Simulation summary

Crystal & Space group & Functional & Elastic shear modulus [GPa] & Young's modulus [GPa] \\
\hline
tetragonal Zr$_{32}$BC$_{24}$N$_7$ & P4/mmm & PBEsol & 179 & 430 \\